Relaxed structures from a DFT study of these cases:
- an O vacancy with added H near the interface of amorphous La2O3 on amorphous SiO2
- an O vacancy near the interface of amorphous La2O3 on amorphous SiO2

They can include metastable forms and reference structures, such as a clean host or a free molecule. Learned potentials proposed many of the starting structures, and made any amorphous part.

A periodic cell (HLa36O123Si35, charge +3), relaxed in r2SCAN:
195
Lattice="11 0 0 0 11 0 0 0 26.0342" pbc="T T T"
Si 1.462 3.826 0.044
O 4.652 5.769 0.107
O 0.9 8.118 0.326
O 5.706 8.129 0.278
La 1.333 0.79 0.452
O 7.406 10.849 0.529
La 8.713 2.939 0.726
La 10.486 6.16 0.724
O 9.954 0.437 0.825
O 2.78 3.25 0.861
O 0.139 3.435 0.898
O 3.041 10.424 1.078
La 2.887 7.128 1.27
O 6.149 3.335 1.522
O 8.841 5.002 2.152
La 7.157 9.094 2.402
O 5.42 10.699 2.399
O 1.085 6.048 2.486
La 6.523 5.382 2.648
O 8.641 2.123 2.861
O 4.152 5.853 2.933
O 9.388 8.478 2.964
O 1.255 0.799 3.059
La 9.985 0.084 3.295
La 2.729 3.949 3.295
O 2.726 8.362 3.365
La 3.264 10.735 3.42
La 6.404 1.629 3.466
O 3.964 2.221 4.14
La 0.395 7.583 4.06
O 6.438 7.599 4.109
La 9.545 3.998 4.242
O 7.864 10.547 4.27
O 6.935 4.074 4.454
La 4.089 7.185 4.802
O 0.966 3.849 4.868
O 10.102 1.719 5.096
O 10.636 9.566 5.31
O 9.701 6.188 5.473
La 8.482 8.432 5.53
O 3.658 5.035 5.585
La 1.285 1.655 5.699
O 6.323 1.468 5.892
O 2.917 10.701 5.939
O 1.901 7.441 6.046
La 5.413 3.608 6.205
La 8.511 0.942 6.49
La 1.571 5.199 6.832
La 1.29 9.442 7.128
O 7.207 10.006 7.382
O 8.743 3.119 7.542
La 4.815 10.857 7.503
O 1.591 2.833 7.662
O 9.154 8.039 7.838
O 10.682 0.333 7.861
La 8.828 5.733 7.889
O 6.281 5.013 8.043
H 6.918 9.382 8.105
O 5.002 2.018 8.312
O 10.952 5.257 8.582
O 3.036 9.822 8.629
O 2.897 5.338 8.886
La 10.597 2.724 9.095
La 7.069 3.012 9.295
La 4.883 6.664 9.274
La 9.478 9.849 9.302
La 3.151 2.914 9.443
O 5.846 8.815 9.365
O 8.824 1.362 10.019
O 8.533 4.632 10.131
La 1.21 5.975 10.514
O 0.271 8.864 10.533
O 1.118 3.649 10.726
O 2.5 1.193 10.92
La 2.574 9.827 10.909
O 3.263 7.311 11.102
O 6.105 6.508 11.234
O 4.15 3.834 11.518
O 8.537 9.826 11.464
O 6.549 2.494 11.579
La 6.4 8.845 11.62
La 8.024 5.331 12.225
La 8.505 1.158 12.286
O 4.822 10.525 12.277
Si 5.362 3.199 12.423
La 1.959 2.591 12.634
O 10.625 6.289 12.647
La 10.249 8.773 12.791
La 4.246 6.138 12.908
O 0.005 1.43 13.028
O 1.91 5.101 13.127
O 1.518 9.632 13.139
O 4.592 2.041 13.315
O 8.855 3.343 13.264
O 5.944 4.445 13.263
O 8.13 7.629 13.331
Si 4.749 0.425 13.605
Si 0.554 5.652 13.829
O 5.644 7.787 13.887
O 9.514 10.687 14.079
O 3.364 0.146 14.403
O 6.127 0.256 14.492
Si 10.62 0.786 14.488
Si 7.096 7.77 14.598
Si 2.069 10.173 14.55
Si 9.47 3.491 14.75
O 10.771 4.488 14.656
O 0.946 6.856 14.899
O 0.918 0.121 15.233
O 9.977 2.052 15.323
O 3.506 6.336 15.437
O 2.523 8.887 15.431
O 7.377 9.138 15.425
O 7.388 6.557 15.634
O 8.29 4.106 15.683
Si 2.215 7.35 15.787
Si 6.688 10.524 15.862
O 5.636 4.74 16.185
Si 7.23 5.131 16.365
Si 4.223 5.379 16.62
O 7.761 0.438 16.659
O 5.413 10.256 16.822
O 3.093 4.265 16.936
O 2.062 7.277 17.392
O 0.943 2.875 17.731
O 7.604 5.175 17.95
O 4.464 6.367 17.874
Si 8.247 1.154 18.028
O 9.858 1.326 18.117
O 7.537 2.602 18.172
Si 2.357 3.517 18.175
Si 3.328 7.402 18.425
Si 5.17 9.872 18.374
O 3.904 8.889 18.475
O 3.387 2.37 18.644
Si 10.73 2.534 18.761
O 9.74 3.816 18.934
Si 8.121 3.946 18.877
O 6.521 9.154 18.963
O 4.825 0.212 19.217
O 7.821 0.341 19.352
O 1.955 4.547 19.369
Si 3.757 1.276 19.77
O 2.888 6.931 19.881
Si 7.576 9.882 19.963
O 0.37 2.153 20.213
O 9.024 9.187 20.22
O 2.425 0.494 20.253
O 7.564 4.07 20.393
Si 2.506 5.508 20.539
O 4.397 2.112 21.015
Si 1.095 0.969 21.058
O 3.824 4.77 21.108
O 0.329 8.187 21.192
O 0.023 10.778 21.158
Si 10.242 9.382 21.292
O 6.768 10.019 21.361
O 1.487 5.908 21.748
Si 4.386 3.479 21.869
Si 7.423 3.825 21.969
Si 1.331 7.461 22.235
O 2.858 8.079 22.274
O 5.858 3.82 22.413
O 1.636 1.474 22.513
O 8.027 2.39 22.475
O 8.095 5.048 22.777
O 9.553 9.361 22.752
Si 6.327 10.004 22.876
O 3.504 3.261 23.227
O 4.773 9.641 23.197
Si 3.862 8.318 23.49
O 6.452 0.474 23.55
O 0.802 7.735 23.748
O 7.188 8.93 23.733
Si 7.584 1.625 23.838
Si 2.472 2.087 23.75
O 4.883 7.127 23.875
Si 8.78 8.66 23.952
O 9.063 7.089 24.112
Si 8.321 5.646 24.249
O 8.852 0.88 24.553
O 1.386 2.84 24.728
O 3.39 1.211 24.767
O 0.938 10.298 24.785
O 6.966 2.632 24.92
O 3.011 8.617 24.865
Si 1.3 8.771 24.939
O 6.916 5.952 25.046
O 9.22 4.767 25.221
Si 5.573 6.831 25.335
O 9.189 9.314 25.377
La 4.905 3.509 25.64
O 1.568 5.394 25.808
Si 8.851 10.841 25.844
La 4.897 10.514 25.963

A periodic cell (HLa36O123Si35, charge +4, net moment 1 μB), relaxed in r2SCAN:
195
Lattice="11 0 0 0 11 0 0 0 26.0342" pbc="T T T"
Si 1.476 3.802 0.066
O 4.694 5.778 0.18
O 0.885 8.095 0.332
O 5.719 8.145 0.297
La 1.316 0.764 0.434
O 7.385 10.875 0.54
La 8.676 2.95 0.676
La 10.498 6.114 0.663
O 9.932 0.455 0.814
O 2.771 3.192 0.887
O 0.124 3.47 0.901
O 3.019 10.415 1.088
La 2.876 7.133 1.29
O 6.141 3.343 1.492
O 8.807 5.064 2.102
La 7.112 9.157 2.406
O 5.399 10.694 2.399
O 1.011 6.074 2.538
La 6.482 5.389 2.574
O 8.623 2.179 2.819
O 4.109 5.837 2.95
O 1.22 0.807 3.101
O 9.424 8.621 3.204
La 9.928 0.187 3.275
La 2.7 3.896 3.328
La 6.371 1.664 3.442
O 2.71 8.36 3.387
La 3.236 10.756 3.43
O 3.992 2.189 4.074
La 0.401 7.581 4.086
O 6.423 7.645 4.107
La 9.529 4.045 4.194
O 7.794 10.626 4.264
O 6.927 4.106 4.421
La 4.083 7.162 4.799
O 0.948 3.814 4.905
O 10.006 1.78 5.086
O 10.596 9.759 5.45
O 9.68 6.223 5.464
La 8.387 8.463 5.517
O 3.646 4.999 5.598
La 1.157 1.587 5.781
O 6.26 1.488 5.904
O 1.905 7.401 6.04
O 2.9 10.694 5.974
La 5.452 3.669 6.208
La 8.448 0.997 6.5
La 1.568 5.159 6.843
La 1.44 9.334 7.242
O 7.167 10.032 7.372
La 4.833 10.952 7.432
O 10.73 0.108 7.541
O 8.685 3.162 7.527
O 1.454 2.818 7.746
La 8.806 5.751 7.841
O 9.068 8.031 7.811
O 6.318 5.058 8.056
H 6.879 9.416 8.118
O 4.974 2.094 8.294
O 10.948 5.341 8.607
O 3.161 9.785 8.661
O 2.91 5.367 8.884
La 10.524 2.966 9.244
La 7.038 3.024 9.293
La 4.931 6.695 9.296
La 9.45 9.781 9.261
O 6.01 8.775 9.399
La 3.115 2.939 9.457
O 8.866 1.316 9.917
O 8.619 4.532 10.146
O 0.326 8.845 10.427
La 1.272 6.074 10.528
O 1.137 3.723 10.773
O 2.501 1.216 10.938
La 2.635 9.866 10.949
O 3.33 7.34 11.121
O 6.163 6.481 11.245
O 8.592 9.803 11.434
O 4.191 3.82 11.508
O 6.57 2.44 11.567
La 6.443 8.834 11.652
La 8.556 1.145 12.232
La 8.064 5.325 12.239
O 4.833 10.517 12.272
Si 5.397 3.172 12.413
O 10.666 6.305 12.634
La 1.991 2.619 12.675
La 10.272 8.771 12.787
La 4.297 6.119 12.933
O 0.043 1.432 13.016
O 1.954 5.126 13.14
O 1.53 9.613 13.128
O 8.877 3.315 13.24
O 5.997 4.416 13.244
O 4.612 2.034 13.314
O 8.168 7.631 13.338
Si 4.762 0.416 13.606
Si 0.582 5.66 13.826
O 5.683 7.769 13.893
O 9.524 10.697 14.034
O 3.36 0.148 14.379
O 6.133 0.235 14.491
Si 10.635 0.784 14.471
Si 2.078 10.159 14.545
O 10.79 4.475 14.614
Si 7.133 7.765 14.611
Si 9.487 3.477 14.731
O 0.951 6.855 14.907
O 0.916 0.096 15.22
O 9.998 2.045 15.31
O 3.518 6.331 15.44
O 2.542 8.879 15.422
O 7.404 9.137 15.425
O 7.426 6.549 15.634
O 8.303 4.1 15.651
Si 2.227 7.344 15.791
Si 6.696 10.514 15.867
O 5.649 4.748 16.165
Si 7.247 5.12 16.355
Si 4.233 5.368 16.624
O 7.765 0.431 16.66
O 5.417 10.236 16.816
O 3.109 4.244 16.924
O 2.069 7.272 17.393
O 0.945 2.866 17.715
O 7.619 5.16 17.935
O 4.464 6.346 17.886
Si 8.251 1.143 18.033
O 9.863 1.315 18.111
O 7.541 2.591 18.171
Si 2.358 3.506 18.164
Si 3.332 7.389 18.433
Si 5.173 9.86 18.372
O 3.912 8.874 18.476
O 3.381 2.359 18.65
Si 10.736 2.525 18.751
O 9.744 3.803 18.935
Si 8.127 3.935 18.872
O 6.527 9.144 18.954
O 4.826 0.203 19.209
O 1.948 4.547 19.346
O 7.828 0.33 19.358
Si 3.756 1.262 19.769
O 2.881 6.924 19.888
Si 7.575 9.87 19.963
O 0.381 2.143 20.201
O 9.018 9.173 20.237
O 2.429 0.476 20.263
O 7.556 4.073 20.382
Si 2.491 5.496 20.528
O 4.397 2.094 21.02
Si 1.093 0.958 21.051
O 3.802 4.75 21.103
O 0.327 8.18 21.208
O 0.018 10.772 21.159
Si 10.24 9.375 21.301
O 6.751 9.999 21.355
O 1.471 5.887 21.741
Si 4.375 3.466 21.862
Si 7.406 3.836 21.956
Si 1.325 7.436 22.238
O 2.856 8.046 22.292
O 5.843 3.827 22.407
O 1.618 1.47 22.513
O 8.008 2.404 22.472
O 8.066 5.073 22.758
O 9.559 9.36 22.77
Si 6.316 9.985 22.869
O 3.501 3.246 23.231
O 4.767 9.614 23.216
O 6.436 0.459 23.539
Si 3.855 8.291 23.506
Si 2.458 2.078 23.744
O 7.182 8.915 23.729
Si 7.551 1.626 23.82
O 0.801 7.696 23.76
O 4.87 7.101 23.916
Si 8.774 8.661 23.959
O 9.068 7.09 24.137
Si 8.312 5.65 24.232
O 8.822 0.897 24.552
O 1.386 2.837 24.739
O 3.366 1.19 24.764
O 0.921 10.269 24.786
O 6.915 2.623 24.904
O 3.003 8.602 24.882
Si 1.29 8.744 24.94
O 6.926 5.955 25.064
O 9.22 4.742 25.171
Si 5.587 6.836 25.366
O 9.158 9.323 25.391
La 4.873 3.523 25.614
Si 8.823 10.856 25.838
O 1.634 5.374 25.855
La 4.863 10.519 25.938

A periodic cell (HLa36O123Si35, net moment 1 μB), relaxed in r2SCAN:
195
Lattice="11 0 0 0 11 0 0 0 26.0342" pbc="T T T"
Si 1.351 3.89 0.058
La 4.879 10.442 0.076
O 5.722 8.079 0.274
O 0.918 8.189 0.357
La 1.324 0.87 0.471
O 7.394 10.828 0.579
O 9.96 0.419 0.818
La 8.708 2.975 0.778
O 2.722 3.355 0.822
O 0.108 3.286 0.9
La 10.3 6.423 0.929
O 3.005 10.465 1.102
La 2.784 6.979 1.356
O 6.105 3.242 1.525
O 8.766 4.957 2.199
La 7.218 8.955 2.428
O 5.382 10.523 2.458
O 0.883 6.08 2.602
O 9.49 8.259 2.624
O 8.601 2.019 2.849
La 6.455 5.286 2.765
O 1.301 0.971 2.925
O 4.077 5.684 2.908
La 10.063 0.044 3.295
La 2.673 3.735 3.33
La 6.356 1.509 3.443
O 2.729 8.249 3.358
La 3.1 10.601 3.511
O 6.394 7.483 4.037
O 4.081 2.166 4.085
La 0.2 7.55 4.241
La 9.59 3.872 4.28
O 7.942 10.246 4.361
O 6.927 4.009 4.52
O 0.972 3.589 4.909
La 3.998 7.078 4.859
O 0.423 9.856 4.874
O 10.06 1.599 5.071
O 3.572 4.877 5.562
O 10.002 5.765 5.627
O 6.339 1.404 5.797
La 1.192 1.426 5.874
La 7.702 8.566 5.958
O 3.073 10.64 5.969
O 1.879 7.313 6.069
La 5.329 3.467 6.183
La 8.472 1.021 6.577
La 1.466 5.074 6.767
H 5.324 8.116 6.817
La 1.233 9.334 7.093
O 9.505 8.172 7.353
O 8.769 3.212 7.507
O 7.38 10.145 7.569
O 10.658 0.259 7.692
O 1.514 2.775 7.745
La 4.836 10.621 7.664
La 8.897 5.736 7.822
O 6.254 4.966 8.048
O 5.003 1.978 8.285
O 10.934 5.258 8.606
O 2.774 9.979 8.618
O 2.9 5.331 8.86
La 10.552 2.812 9.184
La 7.027 3.023 9.233
La 4.828 6.687 9.158
La 9.382 9.768 9.162
La 3.16 2.896 9.422
O 5.154 9.041 9.703
O 8.805 1.357 9.915
O 8.633 4.471 10.117
La 1.19 6.028 10.491
O 0.256 8.755 10.464
O 1.142 3.65 10.75
La 2.781 9.777 10.852
O 2.624 1.197 10.963
O 3.165 7.235 11.119
O 6.022 6.491 11.174
O 8.525 9.916 11.41
O 6.525 2.477 11.533
O 4.144 3.827 11.543
La 6.422 8.83 11.579
La 8.056 5.401 12.075
La 8.508 1.176 12.176
Si 5.385 3.209 12.414
O 4.909 10.54 12.353
La 2.003 2.575 12.619
La 10.269 8.777 12.611
O 10.68 6.282 12.651
La 4.255 6.116 12.844
O 10.98 1.464 12.956
O 1.555 9.658 13.074
O 8.842 3.407 13.22
O 5.993 4.459 13.226
O 1.94 5.056 13.222
O 8.183 7.635 13.343
O 4.639 2.074 13.363
Si 4.778 0.46 13.647
Si 0.571 5.643 13.851
O 5.68 7.769 13.868
O 9.501 10.695 14.008
O 3.369 0.179 14.414
Si 10.592 0.802 14.402
Si 2.063 10.206 14.488
O 6.124 0.315 14.584
Si 7.128 7.77 14.576
Si 9.445 3.512 14.702
O 10.736 4.523 14.694
O 0.956 6.851 14.93
O 0.905 0.161 15.156
O 9.95 2.061 15.261
O 3.531 6.395 15.447
O 2.497 8.932 15.412
O 7.372 9.137 15.432
O 8.27 4.086 15.687
O 7.407 6.577 15.654
Si 2.222 7.391 15.771
Si 6.71 10.523 15.884
O 5.637 4.768 16.197
Si 7.24 5.141 16.35
Si 4.235 5.436 16.615
O 7.8 0.413 16.691
O 5.45 10.256 16.873
O 3.102 4.327 16.958
O 2.08 7.338 17.387
O 0.97 2.902 17.738
O 7.607 5.181 17.947
O 4.479 6.415 17.883
Si 8.278 1.167 18.031
O 9.889 1.348 18.114
O 7.561 2.611 18.175
Si 2.375 3.559 18.183
Si 3.334 7.442 18.427
Si 5.188 9.899 18.419
O 3.917 8.926 18.526
O 3.407 2.408 18.642
Si 10.75 2.562 18.756
O 9.76 3.843 18.915
Si 8.137 3.961 18.873
O 6.527 9.187 19.04
O 4.836 0.252 19.241
O 7.857 0.377 19.37
O 1.958 4.566 19.394
Si 3.767 1.322 19.781
O 2.871 6.962 19.873
Si 7.591 9.939 20.014
O 0.368 2.181 20.217
O 2.431 0.544 20.259
O 9.032 9.225 20.258
O 7.612 4.076 20.401
Si 2.511 5.547 20.552
O 4.406 2.167 21.013
Si 1.104 1.013 21.078
O 3.848 4.826 21.097
O 0.314 8.209 21.228
O 0.047 10.807 21.174
Si 10.248 9.421 21.337
O 6.796 10.137 21.404
O 1.49 5.939 21.759
Si 4.401 3.534 21.873
Si 7.457 3.814 21.981
Si 1.325 7.489 22.275
O 2.845 8.112 22.271
O 5.883 3.863 22.384
O 1.641 1.543 22.515
O 8.017 2.355 22.46
O 8.168 4.991 22.811
O 9.543 9.426 22.782
Si 6.291 10.094 22.904
O 4.738 9.697 23.133
O 3.502 3.33 23.208
Si 3.857 8.372 23.484
O 6.377 0.557 23.587
Si 2.454 2.181 23.77
O 4.896 7.191 23.832
O 0.809 7.763 23.78
O 7.16 9.026 23.75
Si 7.57 1.65 23.866
O 8.986 7.125 24.015
Si 8.743 8.701 23.957
Si 8.319 5.662 24.274
O 8.803 0.839 24.56
O 1.35 2.972 24.679
O 3.364 1.315 24.789
O 0.951 10.335 24.756
O 7.012 2.721 24.905
O 3.028 8.657 24.865
O 6.869 5.937 24.989
Si 1.317 8.819 24.973
O 9.223 4.887 25.316
Si 5.531 6.814 25.306
O 9.163 9.296 25.399
La 4.876 3.474 25.696
O 1.353 5.467 25.913
Si 8.829 10.83 25.882
O 4.554 5.754 26.029

A periodic cell (HLa36O123Si35, charge +2, net moment 1 μB), relaxed in r2SCAN:
195
Lattice="11 0 0 0 11 0 0 0 26.0342" pbc="T T T"
Si 1.45 3.812 0.045
O 4.588 5.786 0.051
O 5.684 8.132 0.242
O 0.901 8.119 0.284
La 1.338 0.758 0.471
O 7.405 10.859 0.493
La 10.491 6.18 0.746
O 9.949 0.446 0.827
La 8.717 2.944 0.766
O 2.773 3.242 0.861
O 0.137 3.399 0.905
O 3.037 10.334 1.066
La 2.896 7.214 1.288
O 6.138 3.325 1.534
O 8.867 4.971 2.189
La 7.196 9.093 2.372
O 5.412 10.727 2.359
O 1.104 6.084 2.468
La 6.523 5.408 2.692
O 9.437 8.479 2.838
O 8.625 2.096 2.909
O 4.16 5.884 2.901
O 1.256 0.701 2.995
La 9.999 0.043 3.315
La 2.709 4.072 3.27
O 2.699 8.385 3.388
La 3.273 10.69 3.42
La 6.412 1.618 3.48
O 6.467 7.555 3.974
La 0.317 7.553 4.088
O 7.837 10.497 4.241
O 3.761 2.258 4.28
La 9.52 3.975 4.293
O 6.885 4.075 4.468
O 0.936 3.976 4.835
La 4.088 7.227 4.858
O 10.232 1.699 5.075
O 10.482 9.501 5.344
O 9.584 6.218 5.469
La 1.468 1.754 5.599
O 3.651 5.078 5.583
La 8.343 8.391 5.597
O 6.41 1.512 5.834
O 2.852 10.706 5.934
O 1.824 7.447 6.028
La 5.357 3.563 6.213
La 8.588 0.927 6.454
La 1.576 5.238 6.847
La 1.25 9.492 7.086
O 8.793 3.087 7.523
O 1.631 2.852 7.635
La 4.804 10.675 7.615
O 7.357 10.213 7.655
O 10.656 0.295 7.914
La 8.776 5.686 7.914
O 8.976 7.981 7.915
O 6.246 4.889 8.11
H 7.002 9.497 8.235
O 5 1.944 8.302
O 10.947 5.282 8.583
O 2.936 9.806 8.652
O 2.917 5.367 8.885
La 10.631 2.705 9.075
La 4.889 6.71 9.178
La 7.075 2.902 9.262
La 9.469 9.837 9.328
La 3.191 2.918 9.416
O 5.687 8.982 9.444
O 8.898 1.363 10.075
O 8.531 4.567 10.117
La 1.207 5.997 10.498
O 0.262 8.795 10.6
O 1.137 3.658 10.706
O 2.513 1.198 10.897
La 2.579 9.809 10.921
O 3.265 7.323 11.097
O 6.128 6.554 11.177
O 4.154 3.82 11.521
O 8.53 9.831 11.496
O 6.542 2.451 11.57
La 6.375 8.872 11.633
La 8.028 5.331 12.17
La 8.534 1.165 12.302
O 4.779 10.52 12.326
Si 5.373 3.186 12.412
La 1.972 2.597 12.599
O 10.627 6.272 12.646
La 4.26 6.132 12.848
La 10.253 8.762 12.808
O 0.03 1.44 13.064
O 1.925 5.104 13.123
O 5.971 4.443 13.225
O 1.52 9.663 13.164
O 4.596 2.053 13.335
O 8.87 3.365 13.267
O 8.143 7.601 13.349
Si 4.736 0.439 13.637
Si 0.566 5.647 13.821
O 5.646 7.766 13.887
O 9.528 10.694 14.103
O 3.362 0.175 14.461
O 6.125 0.273 14.508
Si 10.63 0.793 14.515
Si 7.097 7.759 14.597
Si 2.071 10.19 14.578
O 10.796 4.49 14.671
Si 9.485 3.505 14.75
O 0.957 6.863 14.884
O 0.916 0.121 15.279
O 9.973 2.063 15.338
O 3.517 6.328 15.418
O 2.535 8.891 15.44
O 7.375 9.141 15.407
O 8.309 4.127 15.688
O 7.374 6.577 15.674
Si 2.23 7.347 15.769
Si 6.697 10.524 15.858
O 5.648 4.723 16.174
Si 7.236 5.135 16.368
Si 4.233 5.37 16.595
O 7.775 0.432 16.658
O 5.428 10.255 16.829
O 3.106 4.255 16.924
O 2.076 7.26 17.378
O 0.957 2.86 17.728
O 4.48 6.358 17.852
Si 8.257 1.153 18.023
O 7.603 5.172 17.957
O 9.868 1.319 18.124
O 7.55 2.602 18.17
Si 2.37 3.507 18.163
Si 3.343 7.387 18.407
Si 5.177 9.863 18.375
O 3.915 8.876 18.464
O 3.401 2.363 18.64
Si 10.742 2.531 18.759
O 9.754 3.815 18.922
Si 8.133 3.945 18.877
O 6.525 9.146 18.97
O 4.823 0.198 19.221
O 7.818 0.343 19.344
O 1.963 4.54 19.354
Si 3.758 1.268 19.769
O 2.912 6.914 19.864
Si 7.584 9.885 19.959
O 2.42 0.49 20.244
O 0.375 2.155 20.216
O 9.035 9.193 20.198
O 7.589 4.073 20.395
Si 2.515 5.498 20.526
O 4.398 2.099 21.016
Si 1.098 0.969 21.062
O 3.82 4.751 21.108
O 0.34 8.192 21.154
O 0.021 10.782 21.162
Si 10.247 9.379 21.28
O 6.792 10.03 21.361
O 1.488 5.911 21.722
Si 4.388 3.465 21.875
Si 7.433 3.827 21.972
Si 1.339 7.468 22.204
O 2.864 8.087 22.234
O 5.864 3.818 22.395
O 1.65 1.469 22.51
O 8.037 2.394 22.473
O 9.55 9.333 22.732
O 8.098 5.048 22.788
Si 6.332 10.025 22.871
O 3.513 3.245 23.232
O 4.774 9.658 23.155
O 6.453 0.496 23.54
Si 3.868 8.332 23.453
O 0.801 7.744 23.708
O 7.188 8.954 23.734
Si 7.593 1.638 23.844
Si 2.477 2.075 23.762
O 4.894 7.144 23.827
Si 8.776 8.663 23.951
O 9.039 7.09 24.126
Si 8.304 5.644 24.268
O 8.866 0.883 24.535
O 1.383 2.825 24.727
O 3.392 1.198 24.776
O 3.011 8.622 24.82
O 0.939 10.304 24.754
O 6.98 2.647 24.923
Si 1.303 8.777 24.904
O 6.884 5.939 25.039
O 9.2 4.775 25.249
Si 5.542 6.832 25.306
O 9.203 9.326 25.363
La 4.907 3.518 25.677
O 1.532 5.379 25.804
Si 8.859 10.852 25.832
La 4.906 10.514 25.972

A periodic cell (HLa36O123Si35, net moment 1 μB), relaxed in r2SCAN:
195
Lattice="11 0 0 0 11 0 0 0 26.0342" pbc="T T T"
Si 1.365 3.912 0.04
O 4.515 5.753 0.013
La 4.899 10.559 0.006
O 5.691 8.07 0.303
O 0.91 8.211 0.285
La 1.391 0.834 0.497
O 7.455 10.885 0.591
O 10.007 0.456 0.827
La 8.745 3.022 0.8
O 2.712 3.388 0.843
O 0.124 3.347 0.92
La 10.399 6.409 0.858
O 3.01 10.261 1.073
La 2.881 7.266 1.299
O 6.286 3.446 1.575
O 8.896 4.987 2.271
La 7.226 9.001 2.355
O 5.43 10.518 2.433
O 1.096 6.131 2.484
O 9.52 8.28 2.603
La 6.559 5.442 2.787
O 8.635 2.062 2.937
O 4.179 5.927 2.917
O 1.286 0.722 2.985
La 2.683 4.156 3.229
La 10.04 0.014 3.3
La 6.389 1.58 3.29
O 2.675 8.383 3.421
La 3.287 10.635 3.405
O 6.487 7.585 4.1
La 0.223 7.475 4.188
O 7.892 10.414 4.162
O 3.719 2.369 4.333
La 9.538 3.941 4.317
O 6.905 4.083 4.528
O 0.941 4.022 4.817
La 4.077 7.261 4.901
O 10.332 1.65 5.042
O 10.404 9.415 5.323
La 1.573 1.753 5.505
O 9.593 6.122 5.531
O 6.336 1.469 5.63
O 3.664 5.117 5.608
La 8.177 8.481 5.755
O 2.819 10.663 5.865
La 5.304 3.473 6.137
O 1.81 7.436 6.088
La 8.501 0.984 6.308
La 1.589 5.218 6.841
H 5.371 8.066 6.902
La 1.254 9.526 7.079
O 7.513 10.248 7.433
O 8.779 3.068 7.521
O 1.704 2.804 7.601
La 5.058 10.47 7.75
O 10.631 0.269 7.948
La 8.784 5.619 7.867
O 8.914 7.882 7.967
O 6.195 4.869 8.124
O 5.102 1.845 8.313
O 10.954 5.199 8.566
O 2.976 9.663 8.61
O 2.936 5.332 8.896
La 10.668 2.57 8.975
La 4.879 6.7 9.144
La 9.224 9.842 9.185
La 7.072 2.919 9.259
La 3.25 2.858 9.356
O 5.552 9.045 9.616
O 8.877 1.378 10.061
O 8.49 4.607 10.148
La 1.178 5.921 10.462
O 0.251 8.754 10.579
O 1.15 3.576 10.655
O 2.547 1.141 10.822
La 2.59 9.726 10.847
O 3.217 7.258 11.111
O 6.086 6.544 11.194
O 4.148 3.774 11.512
O 8.481 9.834 11.466
O 6.523 2.397 11.577
La 6.349 8.861 11.706
La 8.012 5.337 12.167
La 8.538 1.155 12.26
Si 5.363 3.147 12.412
O 4.726 10.479 12.384
La 1.977 2.533 12.519
O 10.619 6.241 12.636
La 10.266 8.76 12.687
La 4.24 6.089 12.82
O 0.022 1.424 13.057
O 1.899 5.033 13.131
O 1.524 9.676 13.133
O 5.957 4.406 13.226
O 4.577 2.029 13.35
O 8.843 3.356 13.277
O 8.149 7.614 13.362
Si 4.7 0.42 13.671
Si 0.548 5.611 13.812
O 5.65 7.699 13.938
O 9.502 10.675 14.072
O 3.331 0.181 14.512
O 6.09 0.251 14.543
Si 10.605 0.766 14.494
Si 7.113 7.736 14.616
Si 2.046 10.179 14.561
O 10.753 4.493 14.695
Si 9.464 3.482 14.752
O 0.957 6.828 14.874
O 0.875 0.08 15.275
O 9.963 2.04 15.329
O 3.509 6.315 15.413
O 2.519 8.873 15.414
O 7.354 9.119 15.446
O 8.293 4.075 15.723
O 7.432 6.556 15.688
Si 2.22 7.331 15.749
Si 6.688 10.512 15.877
O 5.651 4.736 16.183
Si 7.245 5.12 16.379
O 7.775 0.442 16.643
Si 4.238 5.388 16.597
O 5.445 10.261 16.885
O 3.12 4.273 16.958
O 2.07 7.265 17.364
O 0.963 2.879 17.719
O 4.486 6.395 17.839
Si 8.258 1.159 18.008
O 7.589 5.169 17.975
O 9.868 1.333 18.102
O 7.545 2.601 18.19
Si 2.372 3.52 18.182
Si 3.33 7.402 18.398
Si 5.166 9.871 18.424
O 3.891 8.895 18.479
O 3.391 2.364 18.651
Si 10.74 2.545 18.736
O 9.756 3.832 18.891
Si 8.134 3.947 18.891
O 6.493 9.145 19.054
O 4.807 0.208 19.263
O 7.826 0.332 19.314
O 1.954 4.539 19.38
Si 3.745 1.287 19.802
O 2.894 6.92 19.848
Si 7.58 9.909 19.997
O 0.356 2.172 20.195
O 9.025 9.202 20.227
O 2.404 0.515 20.272
O 7.632 4.075 20.419
Si 2.507 5.517 20.543
O 4.39 2.133 21.027
Si 1.075 1.007 21.075
O 3.825 4.784 21.108
O 0.337 8.225 21.166
O 0.003 10.814 21.164
Si 10.239 9.406 21.309
O 6.826 10.145 21.4
O 1.476 5.942 21.727
Si 4.39 3.5 21.894
Si 7.455 3.819 22
Si 1.338 7.502 22.224
O 2.871 8.092 22.229
O 5.878 3.84 22.375
O 1.6 1.561 22.5
O 8.035 2.369 22.474
O 8.14 5.012 22.83
O 9.54 9.383 22.755
Si 6.31 10.099 22.898
O 4.755 9.697 23.092
O 3.503 3.291 23.231
Si 3.872 8.372 23.453
O 6.404 0.561 23.59
O 0.793 7.812 23.711
Si 2.428 2.156 23.769
O 4.9 7.198 23.844
O 7.17 9.034 23.757
Si 7.598 1.659 23.881
Si 8.751 8.706 23.965
O 8.989 7.13 24.064
Si 8.296 5.672 24.299
O 8.848 0.853 24.546
O 1.34 2.942 24.699
O 0.931 10.379 24.739
O 3.308 1.242 24.763
O 3.003 8.682 24.797
O 7.05 2.722 24.93
Si 1.305 8.859 24.905
O 6.861 5.949 25.023
O 9.213 4.889 25.327
Si 5.504 6.801 25.333
O 9.19 9.328 25.39
La 4.898 3.399 25.79
O 1.367 5.48 25.823
Si 8.882 10.866 25.878
